According to non-spin-polarized r²SCAN+rVV10//rev-vdW-DF2, the reaction SiClCH2CHCH2* → SiCH2CHCH2* + Cl* on CoSi2(110) (remark: the same calculation in rev-vdW-DF2 missed its lab check; these minima needn't be the lowest) has a forward barrier from the local minimum just before the transition state of 0.344 eV and a reverse barrier from the local minimum just after the transition state of 0.630 eV.
At the non-spin-polarized r²SCAN+rVV10//rev-vdW-DF2 level, cyclo[C(O)CCCHCHCH]_ad → CCCHCHCHCO_ad on the (100) surface of Ir (remark: the same calculation in rev-vdW-DF2 missed its lab check; these minima needn't be the lowest) shows a forward barrier from the local minimum just before the transition state of 0.777 eV and a reverse barrier from the local minimum just after the transition state of 0.375 eV.
According to non-spin-polarized r²SCAN+rVV10//rev-vdW-DF2, the reaction SiBrI3* → SiI3* + Br* on HfSi(210) (remark: the same calculation in rev-vdW-DF2 missed its lab check; these minima needn't be the lowest) has a forward barrier from the local minimum just before the transition state of -0.002 eV and a reverse barrier from the local minimum just after the transition state of 0.262 eV.